First-principles data

formula & space group & system & method & result \\
\hline
Bi2SeO6 & Ccce & (110) surface, 10.7 Å film & r²SCAN+D3(BJ)-ATM & γ_surf 0.37 J/m² \\
Ag2Ga2SSe3 & C2 & (100) surface, 5.4 Å film & GAM & E_vac − E_CBM 4.35 eV \\